{"compound": "α-cristobalite SiO2(101) with 4.9 single silanols per nm²", "system": "band of the Si-O stretch of O bonded to Hf and Si (mixed with the Hf-O stretch of O bonded to Hf and Si; one mode per cell) at the reacting site after the step O-HfCl3* + H2S → O-HfCl2(SH)* + HCl (earlier: HfCl4 binds at O-H and loses Cl as HCl), 1.6 nm² cell", "method": "PBEsol", "remark": "not checked against measurements; the product may have lower forms; rough, from few k-points", "sum of the two in-plane components of the infrared intensity per cell [km/mol]": 200}
{"compound": "a 2-atom Mn cluster on TiN(111), with a full layer of F in the places of the next N", "system": "lowest form found, unreacted with the surface", "method": "PBEsol", "remark": "the same calculation in r2SCAN+rVV10 missed its lab check; its magnetic state differs between methods; an idealized termination", "energy gain per atom on clustering of isolated adatoms (positive if clustering is favorable) [eV]": 0.63, "energy to remove one atom from the cluster as an isolated adatom [eV]": 1.26, "cluster binding energy per atom with respect to atoms in vacuum (> 0 if bound) [eV]": 0.74}
{"compound": "(CH₃)₃CN-precovered Mo(110) (2.9 (CH₃)₃CN per nm²) with adsorbed CH₃", "system": "1.75 nm² cell", "method": "r2SCAN+rVV10//rev-vdW-DF2", "remark": "the same calculation in rev-vdW-DF2 missed its lab check on clean surfaces; the clean surface's cell may differ in width", "change in adsorbate binding energy from the clean surface (positive = weakened, negative = strengthened) [eV]": 0.17}
{"compound": "bare α-Al₂O₃ (0001) substrate", "system": "intact adsorbed HNEt2, coverage 0.73 per nm²", "method": "r2SCAN on r2SCAN+rVV10 geometries", "adsorbate-induced vacuum level shift relative to the adsorbate-free surface [eV]": -0.69}
{"compound": "bare (10-10)-oriented β-Si₃N₄ surface", "system": "surface N atom (bonded to 2 Si, and to Si of the adsorbate; level with the adsorbate-free surface's top heavy atom) beside reacted SiH4 (split into SiH3 (on N) and H (on Si)), coverage 0.76 per nm²", "method": "r2SCAN+rVV10", "remark": "other products may be lower", "smallest bond length d(N–Si) [Å]": 1.68, "length of the longest nitrogen–silicon bond [Å]": 1.71, "N(surface)-Si(adsorbate) bond distance [Å]": 1.75}
{"compound": "hydroxylated m-HfO₂(-111) slab with 2.3 singly coordinated and 2.3 bridge-bonded OH groups per nm² of surface", "system": "surface O atom (bonded to Hf, and to Hf of the adsorbate; accepting an H bond from O; level with the adsorbate-free surface's top heavy atom) beside the adsorbed product of the step O-Hf(C5H5)(NMe2)2* + O → O-Hf(C5H5)(NMe2)(NMeCH2)* + OH (earlier: HfCp(NMe2)3 binds at O-H and loses NMe2 as HNMe2), coverage 0.76 per nm²", "method": "r2SCAN+rVV10", "remark": "the product may have lower forms", "bonded O–Hf distance [Å]": 2.00, "O(surface)-Hf(adsorbate) bond distance [Å]": 1.96, "acceptor···H separation in the H bond accepted from O–H [Å]": 1.87}
{"compound": "monolayer PtSe2 on a polar monolayer of α-In2Se3-type In2Te3", "system": "2×2 on √3×√3 cells, rotated by 30°, the polar layer strained to fit, the polar layer's dipole towards PtSe2, which lies on its fourfold side", "method": "r2SCAN+rVV10", "remark": "not checked against measurements", "interlayer E_bind [meV/Å^2]": 13.40, "interlayer separation measured between the facing planes of atoms [Å]": 3.560, "electrostatic potential step ΔV (upper minus lower vacuum) [V]": 0.852, "sheet density of electrons donated to PtSe₂ by the polar layer [×10¹² cm⁻²]": 4.49}
{"compound": "reaction In(OH)₂(H₂O)-OIn(OH)₂(H₂O) + HO₂⁻ (aq, In-O cleavage, anion O-O bond kept, In₂O₃ cluster model)", "system": "3 further explicit waters, etchant at 1 mol/L, a path on which the metal first binds the new group", "method": "LC-ωPBE-D3(BJ)/SMD//B3LYP-D4", "remark": "this method missed its lab check; in ωB97M-V/SMD it lies below a neighboring minimum, so is no barrier from that side; includes the metal's uptake of water; the metal may hold too few waters; forms with a further bridge, which can be much lower, were left out", "Gibbs free energy of the second transition state (H transfer) relative to the separated reactants at 25 °C [kJ/mol]": -66.0}
{"compound": "layer of atomically adsorbed N on the NiSi(010) face terminated by both Ni and Si", "system": "axes b < a < c, 5.2 N atoms/nm²", "method": "BEEF-vdW on rescaled rev-vdW-DF2 geometries", "remark": "the same calculation in rev-vdW-DF2 missed its lab check on pure metals", "mean E_ads per N from NH₃(g) with release of 3/2 H₂(g), negative for exothermic adsorption [eV]": -0.08}
{"compound": "Al(CH₃)₂Cl + SiH(CH₃)₃ → AlH(CH₃)Cl + Si(CH₃)₄ (gas-phase ligand exchange)", "method": "PW6B95-D3(BJ)//ωB97X-D3(BJ)", "remark": "not checked against measurements", "activation enthalpy ΔH‡ at 298 K for the singlet pathway from isolated reactants [kJ/mol]": 85.6}
{"compound": "(NH₂ + H)/AlN(10-10) at full coverage (one NH₂ atop each surface Al, one H atop each surface N)", "system": "band of the Al-N stretch of NH2 bonded to Al (2 modes per cell) at the reacting site before the step N-H* + SiMe3(NMe2) → N-SiMe3* + HNMe2, 0.9 nm² cell", "method": "r2SCAN+rVV10", "d_avg of the bonds involved in the stretching mode [Å]": 1.829, "longitudinal interatomic force constant (Cartesian IFC) of the bond [eV/Å²]": 15.4}
{"compound": "gas-phase ion-pair formation e⁻ + Cu(nacnac)(CNMe) → Cu(nacnac)⁺ + CNMe⁻ (as loosely held pieces) + e⁻", "system": "CNMe: methyl isocyanide, nacnac: N,N'-dimethyl-2,4-pentanediiminato", "method": "r2SCAN-D4//ωB97X-D3(BJ)", "remark": "not checked against measurements", "0 K thermochemical limit for the reaction [eV]": 8.60}
{"compound": "4H-SiC", "system": "arsenic–nitrogen complex (As_{Si}–Nᵢ), 4H polytype, charge 0, C1 symmetry, atom: the defect's N, with 1 C and 3 Si as neighbours", "method": "r2SCAN", "on-site force constant along the stiffest axis (all other atoms fixed) [eV/Å²]": 63.3, "on-site force constant along the intermediate principal axis (all other atoms fixed) [eV/Å²]": 23.3, "on-site IFC (softest axis, other atoms fixed) [eV/Å²]": 6.65}
{"compound": "O vacancy in the interfacial region of orthorhombic Hf₀.₅Zr₀.₅O₂(100) on amorphous SiO₂", "system": "1.8 Å into the orthorhombic Hf0.5Zr0.5O2 from interface 1", "method": "HSE06", "remark": "one site in one model; one charge is only metastable; the defect moves or rebonds away from this site; this method missed its lab check", "(+2/+1) charge transition level above the VBM of orthorhombic Hf₀.₅Zr₀.₅O₂ [eV]": 5.91}
{"compound": "MgAl₂O₄ glass", "system": "one triplet O2 molecule, at one cell's lowest site, centred 2.47 Å from the nearest atom of the undisturbed glass, closest contact O to Al 2.32 Å", "method": "r2SCAN on r2SCAN+rVV10 geometries", "remark": "not checked against measurements; a learned potential made the glass; the search can miss sites where the gas takes an electron or reacts; the gas is partly an ion, which semilocal DFT favours", "solution energy (relative to the free gas, negative if bound) [eV]": 1.49}
{"compound": "bare Cu(111)", "system": "surface Cu atom (bonded to 9 Cu, and to Cl of the adsorbate; level with the adsorbate-free surface's top heavy atom; one of 3 alike) beside the adsorbed product of the step TaCl5 → TaCl4* + Cl*, coverage 1.14 per nm²", "method": "r2SCAN ΔSCF on r2SCAN+rVV10 geometries", "remark": "its lab check passed, but had no case like this; the product may have lower forms", "Cu 2p3/2 core-level binding energy relative to EF (calibrated against one experimental peak) [eV]": 932.61, "ΔEB(Cu 2p3/2) relative to the substrate line [eV]": -0.19, "Cu 2p3/2 initial-state shift vs. the substrate line [eV]": -0.30, "core-hole screening contribution to the Cu 2p3/2 BE shift relative to the substrate signal [eV]": 0.11}
{"compound": "reaction Ti(CH3CH(CH2)O)(CH3CH(CH3)O)3* → Ti(CH3CH(CH3)O)3* + CH3CH(CH2)O* on Si/Ti-terminated Ti5Si3(0001)", "method": "RPBE//rev-vdW-DF2", "remark": "the program warned about an electronic state; the barrier may be too low, as DFT didn't follow the whole path; the top lies below the separated reactants or products", "activation barrier relative to the adsorbed reactant [eV]": -0.02}
{"compound": "Zr in place of one Ta atom 4.2 Å below the Si-terminated TaSi2(10-12) surface", "method": "rev-vdW-DF2", "height of the zirconium atom over the uppermost atoms of the pristine surface [Å]": -4.13, "Δr(Zr) relative to the lattice site [Å]": 0.02, "closest zirconium–silicon contact distance [Å]": 2.65, "closest zirconium–tantalum contact distance [Å]": 3.19, "net Bader charge of Zr [e]": 1.19, "maximum relaxation distance of any host atom [Å]": 0.06}
{"compound": "rearranged bare-surface C54-TiSi₂(001) with 3.8 N atoms per nm² adsorbed", "system": "reaction N(g) → N(surface), 1.57 nm² cell", "method": "RPBE//r2SCAN+rVV10", "remark": "not checked against measurements; a rebuilt layer, which a real surface needn't reach", "average reaction energy from zero to this coverage [eV]": -6.11}
{"compound": "the gas-phase abstraction Sc(N(CH3)2)3 + CH3 → Sc(CH3NCH2)(N(CH3)2)2 + CH4", "method": "ωB97X-D3(BJ)", "bond length r(C–H) (reactant 1, reacting bond) [Å]": 1.11, "Mayer bond order of the reacting C-H bond in the first reactant": 0.95, "Hirshfeld charge q_Sc in reactant 1 [e]": 0.68, "C Hirshfeld charge (reaction site, first reactant) [e]": -0.07}
{"compound": "rock salt ZnO with Li on 4.17% of the cation sites and B on 4.17% of the cation sites", "system": "stress-free, one quasi-random Zn44Li2B2O48 cell", "method": "r2SCAN", "remark": "the same calculation in HSE06 missed its lab check", "computed energy band gap (counting any defect levels) [eV]": 1.7}
{"compound": "Mg-substituted polar orthorhombic ZrO₂ with Mg on 6.25% of cation sites and 3.12% of the O sites vacant to compensate it", "system": "(001) film at 0% biaxial strain, one quasi-random Zr30Mg2O62 cell, uniform polarization reversal through the tetragonal structure", "method": "r2SCAN", "remark": "the same calculation in r2SCAN+rVV10 missed its lab check; the polar phase is strongly distorted; probably an upper bound; real films switch at far lower fields", "forward-switching intrinsic Ec, from the steepest gradient of the energy–polarization path [MV/cm]": 7.6, "theoretical intrinsic coercivity from the steepest slope of the polarization-reversal path, backward [MV/cm]": 6.3}
{"compound": "SiH(CH₃)₃* → Si(CH₃)₃* + H* on Ru(0001) with 1.3 hfac ligands per nm² preadsorbed", "system": "1.59 nm² cell, hfac: hexafluoroacetylacetonate", "method": "RPBE//rev-vdW-DF2", "remark": "no saddle was found on the path; the clean surface's value is doubtful; the clean surface's cell may differ in width; the top lies below the separated reactants or products", "highest energy along the proposed pathway minus the clean-surface value, both relative to the gas phase [eV]": -0.27}
{"compound": "β-phase Ga₂O₃(010) surface after hydroxylation, with areal densities of 5.8 nm⁻² for terminal OH and 5.8 nm⁻² for bridging OH", "system": "reaction O-H* + AlCl3 → O-AlCl2* + HCl (first ligand exchange), 1.37 nm² cell", "method": "HSE06-D3(BJ)//r2SCAN+rVV10", "remark": "r2SCAN+rVV10 missed its lab check on barriers; a lower path may exist; the saddle may be that of another motion", "ΔE‡ (from an intermediate) [eV]": 1.15, "apparent barrier referenced to separated reactants [eV]": -2.10, "reverse barrier from an intermediate [eV]": 1.08}
{"compound": "baddeleyite (ZrO₂)", "system": "scandium–titanium complex (Sc_{Zr}–Ti_{Zr}), charge -1, atom: Sc with 7 O at 2.06 to 2.31 Å, part of the defect", "method": "r2SCAN ΔSCF", "remark": "such values missed their lab check, which had only other elements", "Sc 2p core-level binding energy shift relative to substitutional Sc on the Zr site in charge state -1 [eV]": 0.13, "initial-state Sc 2p binding-energy shift with respect to the Sc_Zr defect with charge -1 [eV]": 0.17, "core-hole screening contribution to the Sc 2p binding-energy shift with respect to substitutional Sc_Zr with charge -1 [eV]": -0.04}
{"compound": "cubic BAs", "space_group": "F-43m", "system": "Bi on B's site, in its lowest form at each charge", "method": "HSEsol", "remark": "not checked against measurements", "charge-state +1 relaxation volume, Fermi level pinned to the valence band edge [Å^3]": 27.6, "relaxation volume in charge state +1 with the Fermi level at the conduction band minimum [Å^3]": 26.6, "biaxial strain coefficient of the formation energy ((001) plane, tensile strain positive) in charge state +1, Fermi energy at the valence-band maximum [meV/%]": -391, "slope of defect formation energy vs. tensile strain, uniaxial stress along [110], charge +1, Fermi level at the valence band edge [meV/%]": -191}
{"compound": "tetragonal (P42/nmc) phase of Hf₀.₅Zr₀.₅O₂ doped with Pr on 18.8% of cation sites, with 4.69% of the O sites vacant for charge compensation", "system": "stress-free, one quasi-random Hf13Zr13Pr6O61 cell", "method": "r2SCAN", "remark": "not checked against measurements; the tetragonal cell is distorted, and is tetragonal only on average; nearer to cubic than to tetragonal", "shortest lattice parameter of the pseudocubic cell [Å]": 5.182, "intermediate pseudocubic lattice constant [Å]": 5.193, "longest edge of the pseudocubic cell [Å]": 5.216}
{"compound": "Si-N bond scission by aqueous HF in Si(NH₂)₃-NH₂ (a model cluster for Si3N4)", "system": "1 further explicit water, etchant at 1 mol/L, an alternative to the lowest path found, associative path", "method": "ωB97M-V/C-PCM//B3LYP-D4", "remark": "this method missed its lab check; ωB97M-V's Si-N barriers are far below those from measured etch rates", "free energy of activation ΔG_act (25 °C, max. rise from reactants or any prior minimum) [kJ/mol]": 24.0}
{"compound": "initially bare ZrN(100), after replacing 7.2 N per nm² by O", "system": "removal of one surface atom as Zr(g), 0.84 nm² cell", "method": "RPBE//r2SCAN+rVV10", "remark": "not checked against measurements; an upper bound", "ΔE_removal at the most favorable site found, with any ligands drawn from the surface [eV]": 6.08}
{"compound": "anatase TiO2", "space_group": "I41/amd", "system": "Co on Ti's site, charge 0, spin 1/2, about C2v symmetry, nucleus: O with 2 Ti at 1.90 to 1.98 Å and 1 Co at 1.91 Å, 1.91 Å from the atom with the most spin, mean of 2 alike", "method": "HSE06", "remark": "a lower, rearranged state exists", "smallest-magnitude principal value of the ¹⁷O hyperfine tensor [MHz]": -0.11, "¹⁷O A-tensor eigenvalue of intermediate magnitude [MHz]": -0.34, "principal component of A(¹⁷O) with the largest absolute value [MHz]": 12.5, "A_iso^core(¹⁷O) [MHz]": -4.94}
{"compound": "F on O's site in amorphous Ga-Zn oxide (Ga:Zn = 1:5)", "system": "at an O site originally bonded to Ga at 1.80 Å, Zn at 1.89 Å, Zn at 1.98 Å", "method": "HSE06 (relaxed in HSE06)", "remark": "a learned potential made the glass; not checked against measurements; one site in one model", "Fermi level, counted upwards from the conduction band minimum, at which the ion takes two electrons and parts into a neutral O vacancy and a distant ion (charge +1) [eV]": 0.34}
{"compound": "amorphous In-Ga-Zn oxide (In:Ga:Zn = 4:1:1)", "system": "O atom (bonded to 2 In and 1 Ga; 2.83 Å from the defect) at interstitial H (charge -1; as H on metal; nearest metals In at 1.8 Å, In at 2.1 Å, Zn at 3.0 Å, In at 3.1 Å and In at 3.4 Å)", "method": "LAK on r2SCAN geometries", "remark": "such values missed their lab check; a learned potential made the glass; usually not the lowest form at this charge", "¹⁷O C_Q [MHz]": 3.97}